First-principles data

Compound; System; Functional; Remark; E_vac − E_VBM [eV]
SnSSe; freestanding sheet, +0.8% in-plane biaxial strain; r2SCAN+rVV10; doubtful; 6.69
SnS2; sheet; PBE+D3(BJ); -; 6.76
Hf2TiSnS8; sheet, +0.5% uniaxial strain in its plane, at right angles to a shortest lattice vector; PBE; -; 6.36
WSSe; freestanding sheet, -1% in-plane biaxial strain; r2SCAN+SOC; doubtful; 5.01
Sc2SnSe4; freestanding sheet; r2SCAN; doubtful; 6.19
As4P3I3; freestanding sheet, +4% in-plane biaxial strain; PBEsol+D3; doubtful; 5.48
BiAsS3; freestanding sheet, same cell size and shape as BiSbS3; LDA; -; 6.38
BiSb3Se3Te3; freestanding sheet; HSE06@PBE; -; 5.39
PbSe; freestanding sheet; r2SCAN; -; 4.50
SnHfO3; sheet; HSE06@PBE; -; 6.19
ZrS2; sheet; r2SCAN; -; 6.81
MoWS4; freestanding sheet; r2SCAN; -; 6.05
CrSBr; freestanding sheet, uniaxial ΔL/L0 = +1.2% along the in-plane direction orthogonal to a shortest lattice vector; PBEsol+U; -; 6.46
InTe; freestanding sheet, same cell size and shape as InSe; optB88-vdW; -; 5.04
La2GeBr2; freestanding sheet, +2.4% in-plane biaxial strain; HSE06@PBE; -; 4.81
ZnH2O2; sheet; PBE; -; 3.97
MoNbS4; freestanding sheet; PBE; -; 5.89
CrAlBr6; sheet; HSE06; -; 7.65
PbO; sheet, on the lattice of SnO; PBE; -; 4.81
PtTe2; freestanding sheet, +1% in-plane biaxial strain; revPBE; -; 4.81
CdTeMoO6; freestanding sheet, +1.5% in-plane biaxial strain; LDA; -; 8.18
AgP2BiTe6; freestanding sheet; HSE06+D3(BJ); doubtful; 5.76
SrSbSe2Cl; freestanding sheet; PBE; -; 5.36
Zr2Hf3S10; freestanding sheet, uniaxial strain of +1.5% parallel to the shortest primitive vector, no Poisson relaxation; PBEsol; -; 6.34
SnW2S5Se; freestanding sheet; PBE; doubtful; 5.59
WS2; freestanding sheet, same cell size and shape as WSe2; r2SCAN; -; 5.61
ZrHfS4; freestanding sheet, -3% in-plane biaxial strain; PW91; -; 6.25
MoSeTe; freestanding sheet, +1.2% in-plane biaxial strain; HSE06@PBE; -; 5.19
TiHf2S6; freestanding sheet; HSE06; -; 6.63
Bi2MnTe4; freestanding sheet; SCAN; -; 4.83
GeS; sheet; MS2; -; 5.34
In8Te2Se5S; sheet; PBE+D3(BJ); -; 5.81